Computed values

optB88-vdW//rev-vdW-DF2 run on CCHCHCHCHC(a) → CHCHCHC(a) + CHC(a) on the Si-terminated (111) surface of TiSi₂ with the C54 structure (remark: not checked against measurements; the surface itself rearranges) finished: reaction energy (each species adsorbed separately) = 0.35 eV